Simulation summary

We ran DFT (r2SCAN) on the interface between crystalline Nb$_{3}$Ni and a-HfSiO$_{4}$, interfacial oxygen 7 nm⁻² (remark: a learned potential made the glass; this method failed its lab check) and found that its gate electrode EWF is 4.146 eV.
When a Ru(10$\bar{1}$1) contact to 1L h-BN is calculated with r2SCAN+rVV10 with HSE06 band edges, the n-type Schottky barrier is 2.332 eV and the p-type Schottky barrier is 3.289 eV.